Calculated properties

rock-salt GaN co-doped with 25 at.% Ca and 25 at.% Ti (cation basis), stress-free, one quasi-random Ga24Ca12Ti12N48 cell by HSE06 on r²SCAN+rVV10 geometries (remark: this method missed its lab check) => calculated band gap (counting any defect levels) 2.65 eV
layered hexagonal (held flat) Ga0.75Sc0.25N with Gd on 8.33% of the cation sites, stress-free, one quasi-random Ga32Sc12Gd4N48 cell by DFT-r2SCAN (remark: the same calculation in HSE06 missed its lab check; 4f levels left out) => calculated band gap (counting any defect levels) 1.76 eV
Sc-substituted AlN in the zinc blende structure, with a Sc cation site fraction of 66.7%, stress-free, one quasi-random Sc32Al16N48 cell by HSE06 on r²SCAN+rVV10 geometries (remark: this method missed its lab check) => calculated band gap (counting any defect levels) 3.64 eV
m-phase ZrO2 (P21/c) containing indium at 6.25% and niobium at 6.25% of all cations, stress-free, one quasi-random Zr28In2Nb2O64 cell by HSE06 on r²SCAN+rVV10 geometries (remark: not checked against measurements) => calculated band gap (counting any defect levels) 4.61 eV
CaTiO3 with the perovskite structure, (001) film at -1% biaxial strain, space group Pm by HSE06 on r²SCAN+rVV10 geometries (remark: not checked against measurements) => calculated band gap 4.05 eV
polar orthorhombic (Pca21) ZrO2 with Ti on 6.25% of the cation sites, clamped to the polar phase's (001) plane at -2% biaxial strain, in its own lowest orientation, one quasi-random Zr30Ti2O64 cell by DFT-r2SCAN (remark: not checked against measurements) => calculated band gap (counting any defect levels) 3.43 eV
tetragonal P42/nmc Hf0.5Zr0.5O2 with La substituting 12.5% of the cation sites and charge-compensating vacancies on 3.12% of the O sites, clamped to the polar phase's (111) plane at -2% biaxial strain, in its own lowest orientation, one quasi-random Hf14Zr14La4O62 cell by DFT-PBEsol (remark: not checked against measurements; the tetragonal cell is distorted, and is tetragonal only on average) => calculated band gap (counting any defect levels) 3.82 eV
antipolar Pbca polymorph of Hf0.5Zr0.5O2 co-substituted with lanthanum (12.5% of metal sites) and silicon (6.25% of metal sites) and compensated by oxygen vacancies (3.12% of oxygen sites), stress-free, one quasi-random Hf13Zr13La4Si2O62 cell by DFT-PBEsol (remark: not checked against measurements) => calculated band gap (counting any defect levels) 3.76 eV
rutile TiO2 with 2 Ti replaced by Al and 1 oxygen vacancy in a supercell of 16 formula units, lowest arrangement found, (101) film clamped to the lattice of RuO2, space group P1 by HSE06 on r²SCAN+rVV10 geometries (remark: not checked against measurements; the rutile cell can't hold a distortion that may lower it; for one orientation of the dopants) => calculated band gap 3.55 eV
Si-doped t-ZrO2 (P42/nmc, 6.25% Si on cation sites), clamped to the polar phase's (111) plane at -1% biaxial strain, in its own lowest orientation, one quasi-random Zr30Si2O64 cell by HSE06 on r²SCAN+rVV10 geometries (remark: not checked against measurements) => calculated band gap (counting any defect levels) 5.73 eV
barium-doped HfO2 in the polar Pca2_1 phase, Ba on 3.12% of cation sites with compensating V_O on 1.56% of O sites, (001) film at -2% biaxial strain, one quasi-random Hf31BaO63 cell, uniform polarization reversal through the tetragonal structure by HSE06 on r²SCAN+rVV10 geometries (remark: the tetragonal structure is distorted) => calculated band gap (at the transition state) 5.97 eV
wurtzite-structure AlN with 8.33% of its cation sites occupied by Sc, (0001) film at 0% biaxial strain, one quasi-random Al44Sc4N48 cell, lowest unconstrained path found for polarization reversal in 48 formula units by HSE06 on r²SCAN+rVV10 geometries => calculated band gap (at the transition state) 4.93 eV